Calculated properties

Q: What does r2SCAN+rVV10 give for the LaMg(100)/Sr$_3$GaN$_3$(0001) interface?
A: The minimum distance across the interface d$_{min}$ is 2.27 Å and the interface dipole potential step ΔV is 0.53 eV.